DFT results

Formula & Case & Theory & Remark & Log10 of an upper bound on the high-pressure rate constant in s⁻¹ (200 °C) & Log10 of an upper bound on the high-pressure rate constant in s⁻¹ (300 °C) & Log10 of an upper bound on the high-pressure rate constant in s⁻¹ (400 °C) \\
\hline
the gas-phase reaction Ag(NEt2) → Ag + NEt2 & - & a collision-limit estimate on CCSD(T)//PBE0-D3(BJ) & not checked against measurements & 1.1 & 3.8 & 5.6 \\
gas-phase reaction InHMe2 → InMe2 + H & - & a collision-limit estimate on CCSD(T)//PBE0-D3(BJ) & not checked against measurements & -16.2 & -10.5 & -6.4 \\
gas-phase reaction TiEt → Ti + Et & - & a collision-limit estimate on r2SCAN-D4//PBE0-D3(BJ) & not checked against measurements; a ground state's spin is unsure & -9.6 & -5.1 & -1.9 \\
gas-phase reaction ReF5 → ReF4 + F & - & a collision-limit estimate on ωB97M-V//PBE0-D3(BJ) & not checked against measurements & -25.2 & -17.9 & -12.8 \\
gas-phase reaction MoCl5(NMe2) → MoCl5 + NMe2 & - & a collision-limit estimate on ωB97M(2)//PBE0-D3(BJ) & not checked against measurements & 2.7 & 5.6 & 7.7 \\
gas-phase reaction InMe2(OPh) → InMe2 + OPh & - & a collision-limit estimate on ωB97M(2)//PBE0-D3(BJ) & not checked against measurements & -12.9 & -7.3 & -3.3 \\
gas-phase reaction Cr(CO)5(CNMe) → Cr(CO)4(CNMe) + CO & CNMe: methyl isocyanide & a collision-limit estimate on CCSD(T)//PBE0-D3(BJ) & not checked against measurements; the program warned about an electronic state & 0.3 & 3.7 & 6.0 \\
gas-phase reaction ZnHEt → ZnH + Et & - & a collision-limit estimate on PBE0-D3(BJ) & not checked against measurements & -11.1 & -6.0 & -2.5 \\